## stibnite diantimony trisulfide, isolated sheet, 2 monolayers
r2SCAN+rVV10 results
ionization energy: 5.63 eV

## Bi1 S1 Sb1 Te2 (space group #160), isolated sheet, 2 monolayers
r2SCAN+D3(BJ) results
remark: doubtful
ionization energy: 4.95 eV

## Ag1 In3 Na2 S6 (space group #12), (010) slab, 17.0 Å thick film
PBEsol results
ionization energy: 4.94 eV

## TlGaSeTe (space group R3m), sheet, 2 layers
SCAN results
remark: doubtful
ionization energy: 4.21 eV

## β-Si3N4 (space group P63/m), (0001) surface, 7.3 Å film
revPBE results
ionization energy: 5.45 eV

## Bi1 Ge1 Sb1 Te4, isolated sheet
HSE06@PBE results
remark: doubtful
ionization energy: 5.31 eV

## Bi1 Sb1 Te3, substitutional Se impurity at the Te site (next to 2 Bi and 1 Sb) in a sheet, substitution level 1/12
HSE06@PBE results
remark: doubtful
ionization energy: 5.52 eV

## rocksalt lead monosulfide, (110) slab, 14.6 Å thick film
HSE06 results
ionization energy: 4.51 eV
lab value: PbS (Fm-3m): ionisation energy = 5 eV (photoemission threshold)